Computed values

An O atom (bonded to 2 In and 1 Zn; to 3 In and 1 Zn without the defect; 2.50 Å from the defect) at an O vacancy (charge +2; the missing O was bonded to 2 In and 1 Ga; nearest metals In at 2.3 Å, In at 2.4 Å, Ga at 2.6 Å, Zn at 3.4 Å and Ga at 3.5 Å) in amorphous In-Ga-Zn oxide (In:Ga:Zn = 3:1:2) was studied in HSE06 on r2SCAN geometries (remark: such values missed their lab check; a learned potential made the glass), where its C_Q(¹⁷O) equals 5.29 MHz.

Within r²SCAN, an O atom (bonded to 4 In at 2.11 to 2.23 Å) in glassy In$_2$O$_3$ (defect-free, quenched sample 2) (remark: such values missed their lab check; a learned potential made the glass) is found to have a C_Q(¹⁷O) of -2.33 MHz and a quadrupolar asymmetry parameter η$_Q$ of 0.37.

Within r²SCAN, an O atom (bonded to 4 In at 2.13 to 2.24 Å) in amorphous In-Ga-Zn-O (In:Ga:Zn = 10:1:1) (defect-free, quenched sample 4) (remark: such values missed their lab check; a learned potential made the glass) is found to have a C_Q(¹⁷O) of -0.89 MHz and a quadrupolar asymmetry parameter η$_Q$ of 0.64.

An O atom (bonded to 2 In and 1 Zn; 3.20 Å from the defect) at an O vacancy (charge +2; the missing O was bonded to 4 In; nearest metals In at 2.2 Å, In at 2.4 Å, In at 2.4 Å, In at 2.4 Å and Zn at 3.6 Å) in amorphous In-Ga-Zn-O (In:Ga:Zn = 5:1:3) was studied in r²SCAN (remark: such values missed their lab check; a learned potential made the glass), where its C_Q(¹⁷O) equals 4.12 MHz and its quadrupolar asymmetry parameter η$_Q$ equals 0.76.

Within LAK on r2SCAN geometries, an O atom (bonded to 2 In and 2 Zn; 3.17 Å from the defect) at interstitial H (charge -1; as a hydroxyl; nearest metals Ga at 2.5 Å, In at 2.5 Å, In at 2.6 Å, In at 2.7 Å and Zn at 2.8 Å) in amorphous In-Ga-Zn oxide (In:Ga:Zn = 1:1:4) (remark: such values missed their lab check; a learned potential made the glass; it may ionize in a larger cell; metals trap two of the electrons, and in HSE06 such forms are almost never as stable as charge +1; includes a lasting rearrangement of the glass) is found to have a C_Q(¹⁷O) of 2.67 MHz.

An O atom (bonded to 4 Ga; 3.80 Å from the defect) at interstitial H (charge -1; as a hydroxyl; nearest metals Ga at 2.5 Å, Ga at 2.6 Å, Ga at 2.6 Å, Ga at 2.7 Å and Ga at 3.0 Å) in glassy Ga$_2$O$_3$ was studied in r²SCAN (remark: such values missed their lab check; a learned potential made the glass; metals trap two of the electrons, and in HSE06 such forms are almost never as stable as charge +1), where its C_Q(¹⁷O) equals -1.51 MHz and its quadrupolar asymmetry parameter η$_Q$ equals 0.80.

Within r²SCAN, an O atom (bonded to 1 Ga and 2 Zn; 3.23 Å from the defect) at interstitial H (charge -1; as H on metal; nearest metals Zn at 1.7 Å, Zn at 1.7 Å, Ga at 3.3 Å, Zn at 3.5 Å and In at 3.7 Å) in amorphous InGaZnO4 of low density (5.53 g/cm³) (remark: such values missed their lab check; a learned potential made the glass; usually not the lowest form at this charge) is found to have a C_Q(¹⁷O) of 5.66 MHz and a quadrupolar asymmetry parameter η$_Q$ of 0.47.

Within r²SCAN, an O atom (bonded to 1 In, 1 Ga and 2 Zn at 1.92 to 2.20 Å) in amorphous In-Ga-Zn oxide (In:Ga:Zn = 1:1:2) (defect-free, quenched sample 2) (remark: such values missed their lab check; a learned potential made the glass) is found to have a C_Q(¹⁷O) of 2.15 MHz and a quadrupolar asymmetry parameter η$_Q$ of 0.58.